DFT results

- wurtzite GaN in P6₃mc, complex of H at an interstitial site and an Al atom occupying a Ga lattice site, charge -1, Cs symmetry: HSE06 at r²SCAN's lattice bond length Al-H (at the defect) 1.764 Å
- MoF2 adsorbed on Si-terminated Mo5Si3(110): rev-vdW-DF2 shortest bond from adsorbate Mo to surface Si 2.43 Å, shortest bond from adsorbate Mo to surface Mo 2.89 Å, shortest bond from adsorbate F to surface Mo 2.11 Å, longest Mo-F bond length within the adsorbate 2.17 Å
- single F atom inserted into amorphous MoN, in one cell, at the most stable site, with nearby atoms Mo 2.14, Mo 2.16, N 2.53 Å away: DFT (r2SCAN) (remark: a learned potential made the glass) vibrational frequency of F in the fixed host (lowest of three modes) 238 cm⁻¹, vibrational frequency of F in the fixed host (middle of three modes) 256 cm⁻¹, vibrational frequency of F in the fixed host (highest of three modes) 414 cm⁻¹
- AlN in P6₃mc, ordered alloy formed by replacing 1 out of every 8 Al atoms with Cd, wurtzite structure, neutral Al7CdN8 cell of symmetry P3m1, in shear on (10-10) along [-12-10], other stresses relaxed: DFT (r2SCAN) volume change (at 21% shear strain) -1.8 %, volume change (at 24.5% shear strain) -2.7 %, volume change (at 26.2% shear strain) -3.3 %, volume change (at 28% shear strain) -4.0 %
- single O atom inserted into amorphous Ta₅₀N₃₂O₁₈, in one cell, at the highest saddle of the easiest endless path, with nearby atoms Ta 1.93, Ta 1.97, Ta 2.30, Ta 2.41 Å away, without zero-point energy: PBEsol on rescaled r²SCAN geometries (remark: not checked against measurements; the chain of hops may not join up in DFT; exchange with the host's own atoms wasn't searched, and may be easier; for H in metallic glasses such barriers are mostly above the measured ones; a learned potential made the glass) activation energy of permeation (per atom, from triplet O2 gas) -2.45 eV, activation energy of diffusion 2.00 eV
- gaseous Se2, name: diselenium: ωB97M-V without VV10//ωB97X-D3(BJ) (remark: not checked against measurements) mean static electronic polarizability 8.44 Å³
- gas-phase reaction InF3(NHMe2) → InF3 + HNMe2: PBE0-D3(BJ) In-N distance to the leaving ligand in the reactant 2.251 Å, total Wiberg-Mayer bond order to the leaving ligand 0.40, relaxed force constant of the bond that breaks 121 N/m, Bader charge on the leaving ligand in the reactant 0.18 e, electronic dissociation energy to unrelaxed fragments 182 kJ/mol
- amorphous InGaZnO_x (In/Ga/Zn molar ratio 1/3/2), O atom (bonded to 1 Ga and 3 Zn; 3.24 Å from the defect) at an O vacancy holding one H (charge -1; as H on metal; the missing O was bonded to 1 In, 1 Ga and 2 Zn; nearest metals Zn at 1.4 Å, Ga at 1.6 Å, Zn at 2.3 Å, In at 2.4 Å and Ga at 3.4 Å): LAK on r²SCAN geometries (remark: such values missed their lab check; a learned potential made the glass; it may ionize in a larger cell; metals trap two of the electrons, and in HSE06 such forms are almost never as stable as charge +1) quadrupole coupling C_Q of ¹⁷O 2.56 MHz
- gaseous Fe(acac)2⁺, sextet, cation of: bis(acetylacetonato)iron: r²SCAN-D4//ωB97X-D3(BJ) electronic energy of the quartet relative to the sextet 0.03 eV
- gaseous iPrOH, name: isopropanol: r²SCAN-D4//ωB97X-D3(BJ) adiabatic ionization energy 9.56 eV
- β-Si3N4(0001) with 6.0 NH2 and 6.0 NH per nm², band of the rock of CH3 bonded to Si (the 3rd highest in wavenumber of 3 such; 2 modes per cell) at the reacting site after the step N-H* + SiMe3Cl → N-SiMe2Cl* + CH4, 1.5 nm² cell: DFT (PBEsol) (remark: not checked against measurements; the product may have lower forms) infrared intensity (per cell, field normal to the surface) 1.8 km/mol
- dication [Fe(NCS)(H₂O)₅]²⁺ in water, octahedral, sextet, ligand bound by 1 N; ligand, in any protonation state: thiocyanate: ωB97M-V/SMD//B3LYP-D4 with no outer waters Wiberg bond order from Fe to the ligand's N 0.53, lowest Wiberg bond order from Fe to water 0.20, highest Wiberg bond order from Fe to water 0.23